First-principles data

According to r2SCAN, CsKrF3 [Cmmm, No. 65] has a rigidity modulus of 7 GPa and a Young's modulus E of 18 GPa. At the r²SCAN+D4 level, ScTe2 [P-3m1, No. 164] shows a rigidity modulus of 5 GPa and a Young's modulus E of 14 GPa.